DFT results

Crystal, Symmetry, Case, Theory, Remark, Mean electron effective mass [electron masses]
Sr2SeSO2, "R3m, No. 160", -, r2SCAN, -, 0.67
ordered Sc0.5In0.5N, "C2/m, No. 12", -, PBEsol, doubtful, 0.42
SnSi2O6, C2, -2.4% biaxial strain in the (100) plane, PBEsol, -, 0.55
ZnSnO3 (zinc tin oxide), "R32, No. 155", -, PBE, -, 0.18
ordered SnS1.5Se0.5, "P3m1, No. 156", -1% isotropic strain within the (0001) plane, PBE+D3(BJ), -, 0.33
TiSn3O8, Immm, -, PBEsol, doubtful, 0.37
ordered Ga0.75Al0.25P0.75As0.25, "Cm, No. 8", +1.5% isotropic strain within the (001) plane, PBE+D3(BJ), -, 0.10
Na3AlP2 (sodium aluminum phosphide), "C2/c, No. 15", -3% isotropic strain within the (001) plane, LDA, -, 0.49
ilmenite-type ZnGeO3, R-3, "+2% uniaxial strain along [1-100], other dimensions held", PBE, -, 0.20
Ba2BiTaO6, Amm2, on the lattice of Pb2BiTaO6, r2SCAN, -, 1.14
SrCdS2O8, Amm2, -, PBEsol, -, 0.52
ordered Sn0.2Si0.8C, "P3m1, No. 156", -, PBEsol, -, 0.40